Calculated properties

## K2AgCl (Cmcm), +4.5% shear strain between [001] and [100]
GAM results
ΔE vs. the undeformed cell: 2.123 meV/atom
tangential stress: 0.410 GPa